{"compound": "Hf3GaC2", "space_group": "P63/mmc", "method": "DFT-HSE06", "average DOS within approximately ±0.4 eV of the Fermi level [states/eV per atom]": 0.188}
{"compound": "CaPd₄Ga₆", "space_group": "P6̄m2, no. 187", "system": "substitutional aluminum impurity at the gallium site (11-fold site), dopant: Al, 8.33%", "method": "HSE03", "average DOS within approximately ±0.4 eV of the Fermi level [states/eV per atom]": 0.301}
{"compound": "Ta₃Nb₂Au", "space_group": "P4/mmm, no. 123", "system": "neutral helium interstitial, supercell of 24 atoms", "method": "DFT-PBEsol", "average DOS within approximately ±0.4 eV of the Fermi level [states/eV per atom]": 0.836}
{"compound": "Ba₂LaPd₄Sn₃", "space_group": "C222, no. 21", "system": "substitutional cesium impurity at the barium site, substituted fraction x = 1/6", "method": "r2SCAN+SOC", "average DOS within approximately ±0.4 eV of the Fermi level [states/eV per atom]": 0.575}
{"compound": "CrTa₂NbC₄", "space_group": "R3m, no. 160", "system": "substitutional zirconium impurity at the niobium site, substituted fraction x = 1/4", "method": "DFT-r2SCAN", "average DOS within approximately ±0.4 eV of the Fermi level [states/eV per atom]": 0.298, "spin polarization around the Fermi energy [%]": 2.26, "net spin magnetic moment per cell [μB]": 9.147, "highest spin moment of any atom [μB]": 2.289}
{"compound": "Ta₂BP", "space_group": "P6₃/mmc, no. 194", "system": "neutral native phosphorus interstitial, supercell of 32 atoms", "method": "DFT (LDA)", "average DOS within approximately ±0.4 eV of the Fermi level [states/eV per atom]": 0.294}
{"compound": "V₅Pd₇", "space_group": "C2/m, no. 12", "system": "neutral missing vanadium atom (next to 8 Pd and 4 V), supercell of 36 atoms", "method": "DFT-r2SCAN", "remark": "doubtful", "average DOS within approximately ±0.4 eV of the Fermi level [states/eV per atom]": 0.860, "spin polarization around the Fermi energy [%]": 6.12, "net spin magnetic moment per cell [μB]": 9.164, "highest spin moment of any atom [μB]": 1.850}
{"compound": "SrPdAg₄", "space_group": "F4̄3m, no. 216", "system": "substitutional yttrium impurity at the strontium site, substituted fraction x = 1/4", "method": "optB88-vdW", "remark": "doubtful: the average over energy may be far from the value at the Fermi level itself, and can even change the other way", "average DOS within approximately ±0.4 eV of the Fermi level [states/eV per atom]": 0.333}